Computed values

Q: What does HSE06 (partly with r2SCAN force constants) + T-matrix give for a Na dopant on a C site in 4H-SiC (4H polytype, C(h) site, +2 charge state, 1 unpaired electron, off-site Na akin to an interstitial adjacent to a vacancy) (remark: not checked against measurements; the defect's scattering is probably a little low; a charged defect's resonance can depend on the cell's size; leaves out scattering by the defect's spin or reorientation; from a small supercell, whose images affect the defect strongly; rough, as a distortion around the defect is nearly unstable)?
A: The lowest resonant phonon-scattering frequency, sharp or broad, from the scattering phase shifts is 2.9 THz.